TiNi3Si8 (R-3m), Co substituting for Ni (site 2 of 2), 1 in 12 by r²SCAN → electronic density of states near the Fermi level (within about 0.4 eV) 0.325 states/eV per atom
Ni2CuAl (I4/mmm), (100) surface, 3.7 Å film by HSE06 (remark: doubtful: it includes the strain energy of another functional's geometry) → surface energy σ 2.01 J/m2
Ga12ZrSc3 (P4/mmm), neutral Ga vacancy defect (Vac(Ga)) (site 3 of 5), pure-element reservoirs, 32-atom supercell by HSE06 (remark: doubtful: it includes the strain energy of another functional's geometry) → defect formation enthalpy ΔHf 0.69 eV
CdAlInO4 (Imma) by MACE-MPA-0 (machine-learned potential) → shear sound speed (polycrystalline) 3.055 km/s, Debye characteristic temperature from elastic data 438.8 K
BiTi2Sc2Sb (I4mm), Si at the Sb position (Si(Sb)), 1 out of 5 by SG4 → electronic density of states near the Fermi level (within about 0.4 eV) 1.106 states/eV per atom
Cu5Pt6As(001) surface (Immm), thickness t = 5.9 Å by HSE06 (remark: doubtful: it includes the strain energy of another functional's geometry) → surface energy σ 1.91 J/m2
Sr6Pt2Au (P-31m), (10-11) surface, 9.5 Å film by SOGGA → vacuum work function 2.57 eV
HgP2 (Cm), As at the P position (As(P)) (site 2 of 2), 1 out of 24 by r2SCAN+D3(BJ) → substitutional energy 0.07 eV
MgCd2S3 (Immm), (001) surface, 11.3 Å film by PBEsol → E_vac − E_VBM 5.39 eV
AgAl3As2Te2 (P-4m2), Cu substituting for Ag, 1 in 4 by r²SCAN → cell parameter a 4.142 Å, cell length c 12.21 Å, avg. dopant–NN distance (4 neighbors) 2.596 Å, lattice volume change on a per-atom basis -1.493 %
AuAg3Se2 (I4_132), Hg at the Au position (Hg(Au)), 1 out of 4 by PET-OMAD-S+D3(BJ) (machine-learned potential) → substitutional energy 0.16 eV
Ti4NbGe3 (I4/mcm) by HSE12s → electronic density of states near the Fermi level (within about 0.4 eV) 0.558 states/eV per atom
CuNiSr2P2(11-20) surface (P-6m2), thickness t = 9.9 Å by PBEsol → vacuum work function 3.39 eV
Fe3VTa2 (R-3m), neutral Ta-on-vanadium antisite (Ta(V)), 24-atom supercell by r²SCAN (remark: doubtful) → electronic density of states near the Fermi level (within about 0.4 eV) 0.811 states/eV per atom, degree of spin polarisation around EF 14.30 %, total spin moment ms of the cell 22.2 μ_B, largest atomic spin magnetic moment 2.289 μ_B
SiO2 (P6322), Cr substituting for Si, 1 in 12 by HSE06 → cell parameter a 5.094 Å, cell length c 8.626 Å, avg. dopant–NN distance (4 neighbors) 1.742 Å, lattice volume change on a per-atom basis 1.438 %
In2Ir3V(110) surface (P4/mmm), thickness t = 4.1 Å by LDA → vacuum work function 4.62 eV
U2Rh2In (P4/mbm) by LDA → electronic density of states near the Fermi level (within about 0.4 eV) 2.446 states/eV per atom, degree of spin polarisation around EF 27.93 %, largest atomic spin magnetic moment 0.709 μ_B
AlYN2(010) surface (Pna2_1), thickness t = 10.5 Å by optB88-vdW (remark: doubtful: it includes the strain energy of another functional's geometry) → surface energy σ 1.72 J/m2
AgTiZr(110) surface (I4mm), thickness t = 8.7 Å by r2SCAN+SOC → surface energy σ 1.90 J/m2
SrO4Cl2 (Ccce) by r2SCAN+D3(BJ) (remark: doubtful) → hole eff. mass (directional harmonic avg.) 2.497 mₑ
In3RhMg12 (P4/mmm), Pb at the In position (Pb(In)) (site 2 of 2), 1 out of 6 by LAK → electronic density of states near the Fermi level (within about 0.4 eV) 0.394 states/eV per atom
LaIrPdGa2 (P4/nmm), neutral Ga vacancy (5-fold site), 30-atom cell by r²SCAN → electronic density of states near the Fermi level (within about 0.4 eV) 0.603 states/eV per atom
V3Nb2Ta2C7 (R-3m) by PET-OMat-S (machine-learned potential) → formation energy from the elements -0.50 eV/atom
TaW6 (I4/mmm), (100) surface, 6.3 Å film by PBEsol → electronic density of states near the Fermi level (within about 0.2 eV) 0.975 states/eV per atom